Relaxed structures from a DFT study of Si on Hf's site next to a vacancy of O in HfO2 (Pca21); on the O site with 3 Hf at a mean 2.10 Å

They can include metastable forms, forms that only their symmetry keeps from distorting, and reference structures, such as a clean host or a free molecule. Many lattices were held, and may come from another functional. Learned potentials proposed many of the starting structures, and made any amorphous part.

A supercell with the defect (47 Hf, 95 O and 1 Si atoms, charge -3, net moment 1 μB), relaxed in HSE06:
143
Lattice="-5.2461 -10.0602 5.0588 -5.2461 5.0301 -10.1176 5.2461 -5.0301 -10.1176" pbc="T T T"
Hf -0.176 -1.105 -17.772
O -1.385 -4.815 -16.437
O -1.391 0.206 -16.409
O -0.697 -2.154 -15.886
O -3.548 -7.769 -15.797
Hf -2.416 -6.143 -15.154
Hf 0.198 -3.825 -15.173
Hf -2.434 -1.172 -15.171
O -3.773 -5.132 -13.894
O -1.183 -4.831 -13.91
O -3.83 -0.185 -13.904
O -1.205 0.201 -13.9
O -4.547 -7.915 -13.369
O -1.927 -7.202 -13.382
O 0.708 -2.841 -13.369
O -1.924 -2.156 -13.369
O -4.545 -2.839 -13.349
Hf -2.826 -8.933 -12.695
Hf -5.431 -6.157 -12.692
Hf -0.176 -6.199 -12.638
Hf -2.79 -3.816 -12.609
Hf 2.467 -3.849 -12.606
Hf -0.164 -1.151 -12.646
Hf -2.814 1.185 -12.628
O 3.674 -5.048 -11.514
O -4.041 -10.239 -11.373
O -1.413 -9.872 -11.408
O -4.031 -5.2 -11.383
O 1.135 -5.183 -11.38
O -1.438 -4.85 -11.38
O -4.051 -0.2 -11.375
O -1.439 0.174 -11.387
O -3.329 -7.891 -10.866
O -0.715 -2.176 -10.852
O -5.92 -7.173 -10.785
O -0.72 -7.197 -10.833
O -3.343 -2.854 -10.814
O 1.953 -2.872 -10.807
O -5.95 -2.169 -10.804
O -3.305 2.105 -10.77
Hf -2.452 -11.216 -10.135
Hf -5.067 -8.871 -10.112
Hf 0.182 -8.873 -10.136
Hf -2.474 -6.214 -10.121
Hf 2.804 -6.17 -10.088
Hf -5.094 -3.879 -10.108
Hf 0.167 -3.847 -10.104
Hf -2.458 -1.163 -10.115
Hf -5.077 1.168 -10.086
O -3.823 -10.241 -8.874
O -1.226 -9.846 -8.882
O 1.325 -5.264 -8.856
O -3.854 -5.217 -8.856
O -1.248 -4.838 -8.854
O -1.218 0.176 -8.876
O 3.867 -4.896 -8.781
O -6.482 -4.846 -8.834
O -3.84 -0.218 -8.841
O -6.457 0.144 -8.846
O -1.904 -12.214 -8.317
O -4.522 -7.872 -8.308
O 0.697 -7.902 -8.304
O 3.358 -7.271 -8.323
O -7.167 -7.2 -8.297
O -1.928 -7.199 -8.3
O -4.551 -2.873 -8.288
O 0.698 -2.895 -8.294
O -7.189 -2.184 -8.26
O -1.914 -2.18 -8.321
O -4.554 2.138 -8.276
Hf -0.173 -11.217 -7.662
Hf -2.803 -8.911 -7.556
Hf 2.452 -8.888 -7.585
Hf -5.433 -6.208 -7.572
Hf -0.194 -6.211 -7.586
Hf -8.122 -3.916 -7.558
Hf -2.799 -3.86 -7.587
Hf 2.447 -3.912 -7.584
Hf -5.432 -1.191 -7.573
Hf -0.146 -1.175 -7.632
Hf -2.806 1.174 -7.595
O -4.105 -10.157 -6.408
O 1.246 -10.247 -6.353
O -9.109 -5.383 -6.435
O -1.392 0.189 -6.354
O -1.361 -9.917 -6.331
O -4.023 -5.22 -6.326
O 1.217 -5.225 -6.32
O -6.629 -4.774 -6.305
O -1.409 -4.848 -6.319
O -4.031 -0.193 -6.314
O -3.312 -7.883 -5.767
O 1.92 -7.888 -5.776
O -5.953 -7.196 -5.792
O -0.702 -7.225 -5.766
O -3.342 -2.846 -5.789
O -5.995 -2.168 -5.762
O -0.695 -2.173 -5.807
O -3.305 2.166 -5.774
O 1.926 -2.891 -5.709
Hf -5.063 -8.909 -5.072
Hf 0.181 -8.937 -5.053
Hf -7.741 -6.177 -5.067
Hf -5.068 -3.86 -5.06
Hf -2.423 -1.164 -5.052
Hf -2.113 -11.409 -4.96
Hf -2.434 -6.211 -5.039
Hf 0.182 -3.833 -5.031
Si 0.111 -12.731 -4.923
O -3.842 -10.278 -3.853
O -3.835 -5.203 -3.805
O -6.453 -4.853 -3.805
O -1.2 -4.852 -3.793
O -3.815 -0.187 -3.785
O -1.193 0.194 -3.829
O -1.265 -9.728 -3.738
O -9.026 -5.348 -3.713
O -4.534 -7.892 -3.263
O -1.901 -2.218 -3.312
O -7.131 -7.237 -3.227
O -1.944 -7.163 -3.212
O -4.549 -2.855 -3.247
O 0.694 -2.86 -3.21
O -1.985 -12.17 -3.009
Hf -2.819 -8.915 -2.565
Hf -5.426 -6.216 -2.535
Hf -0.185 -6.208 -2.515
Hf -2.792 -3.848 -2.523
Hf -0.176 -1.134 -2.454
O -4.023 -10.261 -1.305
O -4.042 -5.22 -1.276
O -1.429 -4.852 -1.255
O -1.405 -9.845 -1.248
O -3.332 -7.892 -0.73
O -5.941 -7.186 -0.711
O -3.345 -2.847 -0.741
O -0.696 -2.209 -0.7
Hf -2.428 -11.247 -0.019
Hf -5.067 -8.901 -0.024
Hf -2.452 -6.232 0.013
O -3.836 -10.22 1.198
O -3.831 -5.203 1.237
O -4.537 -7.888 1.785
